Simulation summary

| compound | symmetry | case | functional | remark | result |
|---|---|---|---|---|---|
| Ge4S2SeTe | Pm | - | MS2 | - | hole mass (harmonic mean over directions) 0.378 m_e |
| NbWSe4 | P-6m2 | substitutional Sb on the W site (Sb_{W}), 1 in 4 | DFT (LDA) | doubtful | density of states within about 0.4 eV of the Fermi level 0.542 states/eV per atom |
| parkerite-type Pd3Bi2Se2 | - | - | DFT-PBE | - | mean distance from Bi to its 6 nearest neighbours 2.946 Å |
| ordered Hf0.5Zr0.5Ru | Fm-3m | - | DFT (r2SCAN) | - | density of states within about 0.4 eV of the Fermi level 0.265 states/eV per atom |
| TeCrO6 | Pm | freestanding sheet, 1 layer | PBE+D3(BJ) | doubtful | ionization energy 8.0 eV |
| BaTeS2 | P-421m | (100) surface, 3.6 Å film | DFT-PBE | - | electron affinity 3.2 eV |
| LiAgBa2F6 | Fm-3m | - | SevenNet-l3i5 (machine-learned potential) | - | highest zone-centre vibration of the computed cell 481.9 cm⁻¹ |
| Ge2N2O(110) surface | Cmc21 | 19.7 Å film | DFT-PBEsol | - | surface energy 1.4 J/m2 |
| In6Se5S | Cm | freestanding sheet, 2 layers | r²SCAN+rVV10 | doubtful | electron affinity 4.5 eV |
| Li2TaNbO6 | R3 | Mg substituting for Li (site 2 of 2), 1 in 8 | DFT-PBEsol | - | lattice constant a 5.153 Å; lattice constant c 13.82 Å; mean distance from the doped site to its 6 nearest neighbours 2.112 Å; change in volume per atom 1.002 % |
| TiSnO4(010) surface | Cmmm | 10.1 Å film | SCAN | - | electron affinity 5.6 eV |
| Li2PbGeS4(100) surface | I-42m | 9.7 Å film | DFT (r2SCAN) | - | mean distance to the nearest neighbour 2.365 Å; distance between the film's outermost nuclei 9.272 Å; shortest distance between two atoms 2.190 Å |